Computed values

[r2SCAN+rVV10] Cu3Pd(P2O7)2 (P-1) (remark: the magnetic order is undecided): maximum local moment m_max = 0.71 Bohr magnetons, magnetization = 0.05 T, energy of the lowest non-ferromagnetic order relative to the ferromagnetic state = -12 meV per magnetic atom
[r2SCAN] MgCoRh₂ (No. 225): volume per atom = 13.8 A^3/atom